DFT results

Within r2SCAN+rVV10, Sn₆TlCo₂La₃ [Cmmm] (remark: the magnetic order is undecided) is found to have a highest magnetic moment on any atom of 0.75 μ_B, a volume magnetization μ0M of 0.06 T, a Fermi-level spin polarization magnitude of 20 % and an energy by which FM order is favored over the best competing order of 4 meV per magnetic atom.
Nb6AlSn [Pm-3] was studied in r2SCAN (remark: the magnetic order is undecided), where its highest magnetic moment on any atom equals 0.11 μ_B, its volume magnetization μ0M equals 0.11 T, its Fermi-level spin polarization magnitude equals 6 % and its energy by which FM order is favored over the best competing order equals 1 meV per magnetic atom.
Within r2SCAN, Co₂FeTb₂ [Immm] (remark: 4f moments left out) is found to have a highest magnetic moment on any atom of 2.76 μ_B, a volume magnetization μ0M of 0.00 T, a Fermi-level spin polarization magnitude of 0.00 % and an energy by which FM order is favored over the best competing order of -44 meV per magnetic atom.
RuAs₃O₇ [C222₁] was studied in r2SCAN, where its highest magnetic moment on any atom equals 0.66 μ_B, its volume magnetization μ0M equals 0.00 T, its Fermi-level spin polarization magnitude equals 0.00 % and its energy by which FM order is favored over the best competing order equals -49 meV per magnetic atom.
Within r2SCAN, KCo4Sb12 [Im-3] is found to have a highest magnetic moment on any atom of 0.35 μ_B, a volume magnetization μ0M of 0.03 T, a Fermi-level spin polarization magnitude of 100 % and an energy by which FM order is favored over the best competing order of 13 meV per magnetic atom.
IrFeEr [Imma] was studied in r2SCAN (remark: 4f moments left out), where its highest magnetic moment on any atom equals 2.87 μ_B, its volume magnetization μ0M equals 0.62 T, its Fermi-level spin polarization magnitude equals 33 % and its energy by which FM order is favored over the best competing order equals 9 meV per magnetic atom.
gersdorffite (nickel arsenic sulfide) [P2₁3] was studied in r2SCAN (remark: the magnetic order is undecided), where its highest magnetic moment on any atom equals 0.30 μ_B, its volume magnetization μ0M equals 0.08 T, its Fermi-level spin polarization magnitude equals 26 % and its energy by which FM order is favored over the best competing order equals 0.0 meV per magnetic atom.
Fe₃MnBi₄O₁₂ [P1] was studied in r2SCAN+U, where its highest magnetic moment on any atom equals 3.89 μ_B, its volume magnetization μ0M equals 0.05 T and its energy by which FM order is favored over the best competing order equals -138 meV per magnetic atom.
MnCo3Ge2 [P-3m1] was studied in r2SCAN, where its highest magnetic moment on any atom equals 3.29 μ_B, its volume magnetization μ0M equals 1.01 T, its Fermi-level spin polarization magnitude equals 57 % and its energy by which FM order is favored over the best competing order equals 57 meV per magnetic atom.
Within r2SCAN, EuNa₂GeS₄ [I4̄2m] (remark: the magnetic order is undecided) is found to have a highest magnetic moment on any atom of 6.89 μ_B, a volume magnetization μ0M of 0.43 T and an energy by which FM order is favored over the best competing order of 0.0 meV per magnetic atom.
InCr4S8 [F-43m] was studied in r2SCAN, where its highest magnetic moment on any atom equals 2.68 μ_B, its volume magnetization μ0M equals 0.50 T, its Fermi-level spin polarization magnitude equals 100 % and its energy by which FM order is favored over the best competing order equals 18 meV per magnetic atom.
Within r2SCAN, MgSc₂N [Pmmn] (remark: the magnetic order is undecided) is found to have a highest magnetic moment on any atom of 0.11 μ_B, a volume magnetization μ0M of 0.08 T and a Fermi-level spin polarization magnitude of 10 %.
Within r2SCAN, ZrAmBa₂O₆ [P4/mmm] is found to have a highest magnetic moment on any atom of 4.48 μ_B and a volume magnetization μ0M of 0.00 T.
VThTlTe₅ [Pmma] was studied in r2SCAN, where its highest magnetic moment on any atom equals 1.99 μ_B, its volume magnetization μ0M equals 0.00 T, its Fermi-level spin polarization magnitude equals 0.00 % and its energy by which FM order is favored over the best competing order equals -5 meV per magnetic atom.
IrFe₂Si [F4̄3m] was studied in r2SCAN, where its highest magnetic moment on any atom equals 3.02 μ_B, its volume magnetization μ0M equals 1.23 T, its Fermi-level spin polarization magnitude equals 2 % and its energy by which FM order is favored over the best competing order equals 172 meV per magnetic atom.
Within r2SCAN+U, V₃SnO₈ [P1] is found to have a highest magnetic moment on any atom of 0.85 μ_B, a volume magnetization μ0M of 0.28 T and an energy by which FM order is favored over the best competing order of 5 meV per magnetic atom.
La₂O [R3̄m] was studied in rev-vdW-DF2 (remark: the magnetic order is undecided), where its highest magnetic moment on any atom equals 0.08 μ_B, its volume magnetization μ0M equals 0.00 T and its Fermi-level spin polarization magnitude equals 0.00 %.
Within r2SCAN, V₂AgO₆ [P1̄] is found to have a highest magnetic moment on any atom of 0.37 μ_B, a volume magnetization μ0M of 0.00 T and an energy by which FM order is favored over the best competing order of -46 meV per magnetic atom.